First-principles data

Formula  Space group  Method  Average electron effective mass [m_0]
K3Ba2AmO6  C2/m  DFT-r2SCAN  5.90
monoclinic NaAc2InTe4  P2/m, No. 10  r2SCAN+rVV10  0.51
orthorhombic LaMnInS3  Pnma, No. 62  DFT-r2SCAN  2.60
cubic AuIn5S8  F-43m, No. 216  DFT-r2SCAN  0.11
orthorhombic UO2Br  Cmcm, No. 63  r2SCAN+rVV10  22.00
BaPt2P3  P21/c  DFT-r2SCAN  0.69
trigonal TlMnRuO6  P312, No. 149  DFT-r2SCAN  1.30
monoclinic Li5CuS3  C2/c, No. 15  DFT-r2SCAN  0.40
SrNi2(AsO4)2  R-3  r2SCAN+U  0.42
triclinic C15H8Br2O3  P-1, No. 2  r2SCAN+rVV10  22.00
monoclinic AgCl2  C2/m, No. 12  r2SCAN+rVV10  4.10
orthorhombic K2ZnCl4  Pna21, No. 33  r2SCAN+rVV10  0.46